{"compound": "Y3Fe4Si4", "space_group": "I-43m", "system": "neutral missing yttrium atom, 33-atom cell, μi = μi(pure element)", "method": "DFT-PBEsol", "formation energy E_f [eV]": 3.52}
{"compound": "MgAsP", "space_group": "Pna21", "method": "DFT-r2SCAN", "V/N [Å3/atom]": 25.0}
{"compound": "Ca2MgRh2", "space_group": "P4/mbm", "method": "DFT (LDA)", "electronic DOS in a window of about ±0.2 eV centered on the Fermi energy [states/eV per atom]": 0.359}
{"compound": "TiMnFePt (110)", "space_group": "F-43m", "system": "8.5 Å thick layer", "method": "DFT-PBEsol", "remark": "doubtful", "E_surf [J m⁻²]": 2.29}
{"compound": "K4Li2AlGaP4", "space_group": "I222", "method": "PET-OMAD-S (machine-learned potential)", "heat of formation [eV/atom]": -0.61}
{"compound": "Cs2KRbAs6", "space_group": "Fmm2", "method": "HSE12", "effective mass of electrons [m₀]": 1.20}
{"compound": "ordered Ta0.25Nb0.75Ru3", "space_group": "Im-3m", "method": "DFT (LDA)", "electronic DOS in a window of about ±0.4 eV centered on the Fermi energy [states/eV per atom]": 1.119}
{"compound": "ordered GeS0.125Se0.875", "space_group": "Pm", "method": "r2SCAN+rVV10", "cell length a [angstrom]": 4.542, "b-axis length [angstrom]": 7.544, "c [angstrom]": 10.90}
{"compound": "MnB2 (manganese diboride)", "space_group": "P6/mmm", "method": "PBEsol+DMFT", "largest local d moment surviving at long times in the paramagnet [Bohr magnetons]": 1.582, "largest equal-time local magnetic moment of any d shell [Bohr magnetons]": 2.343}
{"compound": "Pb4Sn2S3Te3", "space_group": "P3m1", "system": "tin-site gallium (next to 3 S and 3 Te), site fraction 1/6", "method": "DFT-PBEsol", "substitution energy [eV]": 0.59}
{"compound": "Ba2Sr4Bi3O2 (100)", "space_group": "I4/mmm", "system": "7.6 Å thick layer", "method": "DFT-HSE06", "remark": "doubtful: it includes the strain energy of another functional's geometry", "E_surf [J m⁻²]": 0.61}
{"compound": "NaTl2AlF6", "space_group": "Fm-3m", "method": "DFT-r2SCAN", "V/N [Å3/atom]": 14.3}
{"compound": "zircon-type ScVO4", "space_group": "I41/amd", "system": "Fe substituting for V, 12.5% Fe", "method": "r2SCAN+rVV10", "total spin moment per cell [Bohr magnetons]": 3, "maximum local spin moment [Bohr magnetons]": 2.148}
{"compound": "L-Mg2NF", "system": "nitrogen-site arsenic, site fraction 1/10", "method": "DFT-r2SCAN", "remark": "doubtful: two programs disagree under PBEsol", "substitution energy [eV]": 3.16}
{"compound": "RbKSr2Bi2", "space_group": "P4mm", "method": "DFT-HSE06", "calculated E_gap [eV]": 1.15}
{"compound": "CuAg2InTiSe4", "space_group": "P-42m", "method": "MACE-MPA-0 (machine-learned potential)", "remark": "doubtful: the cell and its end members may not have kept one structure", "ΔE_mix vs. P-43m Ag3InTiSe4 and P-43m Cu3InTiSe4 [meV per atom]": -18.82}
{"compound": "Ni3Sb", "space_group": "Pm-3n", "system": "neutral N interstitial, 32-atom cell", "method": "DFT-r2SCAN", "electronic DOS in a window of about ±0.4 eV centered on the Fermi energy [states/eV per atom]": 0.814}
{"compound": "ordered Ta0.5Nb0.5Cr2", "space_group": "I-4m2", "method": "PBEsol+DMFT", "calculated E_gap [eV]": 0.00}
{"compound": "KCO2H (100)", "space_group": "Cmcm", "system": "5.8 Å thick layer", "method": "DFT (LDA)", "calculated minimum direct band gap [eV]": 3.973}
{"compound": "In3GaP2Sb2", "space_group": "P1", "system": "antimony-site tin (site 2 of 2), site fraction 1/8", "method": "r2SCAN+D3(BJ)+SOC", "remark": "doubtful: it includes the strain energy of another functional's geometry", "substitution energy [eV]": 0.77}
{"compound": "TaW3S7Se", "space_group": "Cm", "system": "neutral sulfur interstitial, 24-atom cell, μi = μi(pure element)", "method": "SevenNet-0 (machine-learned potential)", "remark": "doubtful: it includes the strain energy of another functional's geometry", "formation energy E_f [eV]": 3.04}
{"compound": "Cs2K2HgAs2", "space_group": "R-3m", "system": "neutral cesium-on-potassium antisite defect, 28-atom cell, μi = μi(pure element)", "method": "DFT-PBEsol", "formation energy E_f [eV]": 0.00}
{"compound": "Ba6Se4S", "space_group": "C2/m", "method": "DFT-PBEsol", "heat of formation [eV/atom]": -1.84}
{"compound": "MnFeAl", "space_group": "I4mm", "method": "HSE12", "net spin moment [Bohr magnetons per atom]": 1.99}